When YCuOSe [P4/nmm] is calculated with HISS, the calculated energy band gap is 2.93 eV. When YCuOSe (P4/nmm) is measured, the optical gap is 2.58 eV (polycrystal, bulk sample).
We ran HSE06+D3 on Li2TeCl6 [P-31m] and found that its lattice parameter a is 6.415 Å, its c-axis length is 6.057 Å, its ρ is 2.724 g/cc, its average nearest-neighbour interatomic distance is 2.545 Å and its mean interlayer spacing ⟨d⟩ is 6.057 Å.
We ran LDA on the (100) surface of PbCd4Te5 [Imm2] (9.2 Å film) and found that its ionization potential (IP) is 5.20 eV.
We ran MACE-MPA-0 (machine-learned potential) on Co6Pd2FeNi [Amm2] and found that its atomic volume is 12.2 Å^3/atom.